Calculated properties

Formula, Symmetry, Case, Method, Remark, Result
Cu (copper), Fm-3m, substitutional Sc on the Cu site at the maximum of the generalized stacking fault energy (GSFE) curve for 1/6[11-2] slip on the (111) plane, PBEsol on r²SCAN geometries, not checked against measurements, "segregation energy (on the site nearest the fault plane, negative if bound) -0.121 eV"
Rh (elemental rhodium), Fm-3m, substitutional Si on the Rh site at the maximum of the generalized stacking fault energy (GSFE) curve for 1/6[11-2] slip on the (111) plane, PBEsol on r²SCAN geometries, not checked against measurements, "segregation energy (on the site nearest the fault plane, negative if bound) -0.146 eV"
Al (aluminium), Fm-3m, interstitial O atom at an intrinsic stacking fault (ISF) on (111), r²SCAN (VASP), not checked against measurements, "segregation energy (on the lowest site in the fault, negative if bound) -0.001 eV"
Pt (platinum), Fm-3m, Ag replacing Pt at the coherent twin interface with (111) twin plane, r2SCAN meta-GGA, not checked against measurements, "segregation energy (on the site nearest the fault plane, negative if bound) -0.015 eV; segregation energy (on the lowest site near the fault, negative if bound) -0.046 eV"
SiC (carborundum), P6_3mc, "nitrogen substituting for carbon at a double Shockley-type stacking fault on (0001), (6,2) in Zhdanov notation,, 4H polytype, Zhdanov numbers counted towards the Si face, charge +1", r²SCAN (VASP), not checked against measurements; uncertain by about 0.01 eV from the potential step across the fault, "segregation energy (on the site nearest the fault plane, negative if bound, from the bulk's hexagonal site, from the side of the polar fault on which the guest's energy is lower) 0.157 eV; segregation energy (on the lowest site near the fault, negative if bound, from the bulk's hexagonal site, from the side of the polar fault on which the guest's energy is lower) 0.039 eV"
InP (indium monophosphide), F-43m, "interstitial Na atom at a coherent twin interface on the (111) plane, a rotation twin, charge +1", HSE06 on r²SCAN geometries (VASP), not checked against measurements; uncertain by about 0.005 eV from the potential step across the fault, "segregation energy (on the lowest site in the fault, negative if bound, from the side of the polar fault on which the guest's energy is lower) -0.253 eV"
Ru, P63/mmc, Sc on Ru's site at the I2 stacking fault on (0001), PBEsol on r²SCAN geometries, not checked against measurements, "segregation energy (on the site nearest the fault plane, negative if bound) -0.558 eV"
Ag (metallic silver), Fm-3m, substitutional Hf on the Ag site at the (111) intrinsic stacking fault, PBEsol on rescaled r²SCAN geometries (VASP), not checked against measurements, "segregation energy (on the site nearest the fault plane, negative if bound) 0.025 eV; segregation energy (on the lowest site near the fault, negative if bound) 0.002 eV"
ZnO (zinc monoxide), P6_3mc, "substitutional Te solute on the O site at the (0001) growth fault (I1), charge 0", HSE06 on r²SCAN geometries, not checked against measurements, "segregation energy (on the site nearest the fault plane, negative if bound) -0.094 eV; segregation energy (on the lowest site near the fault, negative if bound) -0.111 eV"
substitutional Pt at the Si site 0.6 Å below the Co/Si-terminated CoSi(100) surface, -, -, BEEF-vdW on rescaled rev-vdW-DF2 geometries, the same calculation in rev-vdW-DF2 missed its lab check on pure metals, "segregation energy (from the like site 4.4 Å deep, negative if this site is favored) -0.74 eV"
Si (elemental silicon), Fd-3m, "interstitial Ar atom at a coherent twin interface on the (111) plane, charge 0", PBEsol on rescaled r²SCAN geometries (VASP), not checked against measurements, "segregation energy (on the lowest site in the fault, negative if bound) -1.593 eV"
ZnSe (zinc monoselenide), F-43m, "interstitial Li atom at a coherent twin interface on the (111) plane, a rotation twin, charge +1", PBEsol on r²SCAN geometries, not checked against measurements, "segregation energy (on the lowest site in the fault, negative if bound, from the side of the polar fault on which the guest's energy is lower) -0.001 eV; segregation energy (on the lowest site near the fault, negative if bound, from the side of the polar fault on which the guest's energy is lower) -0.003 eV"
Re (rhenium), P6_3/mmc, "Ca replacing Re at the I2 fault, (0001) plane,", r2SCAN meta-GGA, not checked against measurements, "segregation energy (on the site nearest the fault plane, negative if bound) -0.881 eV"
AlAs (aluminium arsenide), F-43m, "Bi substituting for As at the (110) antiphase boundary, after sliding sideways from the ideal structure, charge 0", HSE06 on r²SCAN geometries, not checked against measurements; the reference site may not be converged, "segregation energy (on the site nearest the fault plane, negative if bound) -0.420 eV"
W, Im-3m, W vacancy at the coherent twin boundary on (112), PBEsol on r²SCAN geometries, not checked against measurements; the reference site may not be converged, "segregation energy (on the site nearest the fault plane, negative if bound) 0.308 eV; segregation energy (on the lowest site near the fault, negative if bound) -0.436 eV"
GaAs (gallium monoarsenide), F-43m, "As vacancy at the (111) coherent twin boundary, a rotation twin, charge +1", r²SCAN (VASP), not checked against measurements; uncertain by about 0.005 eV from the potential step across the fault, "segregation energy (on the site nearest the fault plane, negative if bound, from the side of the polar fault on which the guest's energy is lower) -0.042 eV; segregation energy (on the lowest site near the fault, negative if bound, from the side of the polar fault on which the guest's energy is lower) -0.050 eV"